{"formula": "monoclinic Zn₄SSeTe₂", "sg": "#8", "xc": "N12", "electron effective mass [m_e]": 0.12}
{"formula": "Ba3Zr2PbO9", "sg": "P-3m1", "xc": "r2SCAN", "electron effective mass [m_e]": 0.65}
{"formula": "rhombohedral CsRbS", "sg": "#166", "xc": "PBEsol", "electron effective mass [m_e]": 0.34}
{"formula": "rhombohedral Pb₄SSe₂Te", "sg": "#160", "xc": "r2SCAN", "remark": "doubtful", "electron effective mass [m_e]": 0.16}
{"formula": "trigonal Rb₂LuScS₄", "sg": "#164", "xc": "WC", "electron effective mass [m_e]": 0.77}
{"formula": "As3PS6", "sg": "P21", "xc": "rVV10", "electron effective mass [m_e]": 1.15}
{"formula": "orthorhombic Rb₂TlKH₄", "sg": "#65", "xc": "BEEF-vdW", "electron effective mass [m_e]": 0.60}
{"formula": "tetragonal In₃GaAl₂Sb₆", "sg": "#115", "xc": "r2SCAN", "electron effective mass [m_e]": 0.04}
{"formula": "rhombohedral CaCdC₂N₄", "sg": "#166", "case": "1 + 1 superlattice", "xc": "r2SCAN", "electron effective mass [m_e]": 0.66}
{"formula": "monoclinic KNa₂Au₃C₆", "sg": "#12", "xc": "EV93", "electron effective mass [m_e]": 0.36}
{"formula": "Cs2ScInI4Br2", "sg": "P-1", "xc": "PBEsol", "remark": "doubtful", "electron effective mass [m_e]": 2.33}
{"formula": "orthorhombic Cs₂RbKI₄", "sg": "#65", "xc": "r2SCAN+D4", "electron effective mass [m_e]": 0.36}